Computed values

r²SCAN+U gives orthorhombic Cu3Cd2O5 (Cmmm, orthorhombic) an E_f of -0.90 eV per atom.